With ωB97M-V//r2SCAN+rVV10, we obtain for the etch step (*O)3SiF + CF3(g) → (*O)2SiF• + *OCF3 (CF3• breaking the Si-O back bond, from the O side) on alpha-cristobalite SiO<sub>2</sub> (101) surface bearing 4.9 F per square nanometre (cell area 1.63 nm²) (remark: r2SCAN+rVV10 missed its lab check on barriers; semilocal DFT tends to lower or remove radicals' barriers) a reaction barrier with respect to the adsorbed reactant of 3.33 eV, a transition-state energy relative to the separated reactants of 3.13 eV and an overall energy barrier (largest energy rise from any state to any later state) of 3.33 eV. Calculations on the reaction AsH2* + H* → AsH* + H2(g) (elimination from an adsorbed fragment; the group's H leaves with the other site's H, and its As atom bonds to that site) at the two atoms of one dimer (Si-AsH2 and Si-H) on 2×1-reconstructed Si(001), otherwise H-terminated (surface supercell of 2.36 nm²) with HSE06-D3(BJ)//r2SCAN+rVV10 (remark: not checked against measurements; a structure isn't fully relaxed) yield an activation energy of 2.51 eV and an E<sub>a</sub>,rev (from adsorbed products) of 1.60 eV. Calculations on the reaction SiHCl3(g) → SiCl3* + H* (dissociative adsorption) at the two atoms of one dimer (bare Ge and bare Ge) on clean Si(001)-(2×1) (surface supercell of 2.36 nm²) with HSE06-D3(BJ)//r2SCAN+rVV10 (remark: r2SCAN+rVV10 missed its lab check on barriers) yield an activation energy with respect to the adsorbed reactant of 0.67 eV, a transition-state energy relative to the separated reactants of 0.05 eV, a barrier for the reverse reaction of 2.08 eV and an overall activation energy, largest rise from any state to a later one of 0.67 eV.